r2SCAN+rVV10 run on hexagonal Ta₆AlSiC₄ (No. 187), neutral Ta vacancy (V_Ta) (site 2 of 3), pure-element reservoirs, 48-atom supercell (remark: doubtful: it includes the strain energy of another functional's geometry) finished: formation energy = 3.44 eV
DFT-LDA run on rhombohedral InGaAl₂O₆ (No. 146), neutral Ga-on-In antisite (Ga_In), pure-element reservoirs, 40-atom supercell (remark: doubtful: it includes the strain energy of another functional's geometry) finished: formation energy = -0.49 eV
MACE-MPA-0 (machine-learned potential) run on trigonal WMoSSe₃ (No. 156), neutral Se vacancy (V_Se) (site 3 of 3), pure-element reservoirs, 24-atom supercell (remark: doubtful: it includes the strain energy of another functional's geometry) finished: formation energy = 2.44 eV
DFT-LDA run on HfZrCN (R3m), neutral Zr vacancy, 28-atom cell, from the pure elements finished: formation energy = 6.01 eV
DFT (PBE) run on tetragonal Na₂Li₄CdCl₈ (No. 139), neutral Cd-on-Na antisite (Cd_Na), pure-element reservoirs, 30-atom supercell finished: formation energy = 3.58 eV
PBE+D3(BJ) run on trigonal Hf₂TaS₅Se (No. 156), neutral Ta-on-Hf antisite (Ta_Hf) (site 2 of 2), pure-element reservoirs, 36-atom supercell finished: formation energy = 1.82 eV
DFT-LDA run on orthorhombic Cd₃ZnS₃Se (No. 46), neutral interstitial O (Oᵢ), pure-element reservoirs, 32-atom supercell (remark: doubtful: it includes the strain energy of another functional's geometry) finished: formation energy = -0.39 eV
DFT (PBE) run on tetragonal LaYSi (No. 139), neutral Y vacancy (V_Y), pure-element reservoirs, 30-atom supercell (remark: doubtful: it includes the strain energy of another functional's geometry) finished: formation energy = -0.02 eV
MACE-MPA-0 (machine-learned potential) run on rocksalt lead monotelluride (No. 225), neutral interstitial H (Hᵢ), 32-atom cell, Te-rich growth conditions finished: formation energy = 0.94 eV
PET-OMat-S (machine-learned potential) run on MgCu2-type ZrZn₂, neutral Zn vacancy (V_Zn), 24-atom cell, Zn-rich growth conditions finished: formation energy = 1.77 eV
DFT (PBE) run on cubic Si₄GeC₃ (No. 215), neutral Si-on-Ge antisite (Si_Ge), pure-element reservoirs, 32-atom supercell finished: formation energy = -0.41 eV
DFT (PBE) run on Ga2Al3Sb5 (R3m), neutral Sb-on-Ga antisite (site 1 of 2), 30-atom cell, from the pure elements (remark: doubtful) finished: formation energy = 1.65 eV